With transition-state theory on rev-vdW-DF2//r²SCAN+rVV10, we obtain for HfCl4 adsorbed on a full inhibitor layer of pivalic acid (bound by tBuCOOH + OH* → C5H9O2* + H2O; 2.8 per nm²), less one molecule per cell, on a-SiO₂ with an OH site density of 4.1 sites/nm² (surface cell area 1.45 nm²) (remark: not checked against measurements; one patch of a glass that a learned potential made; the slab has a lower form; with estimated vibrations) an activation energy for molecular desorption from the Arrhenius equation at 250 °C of 0.96 eV, a log10 of the first-order rate constant for molecular desorption in s⁻¹ at 150 °C of 6.0, a log10 of the first-order rate constant for molecular desorption in s⁻¹ at 250 °C of 8.2 and a log10 of the first-order rate constant for molecular desorption in s⁻¹ at 350 °C of 9.7.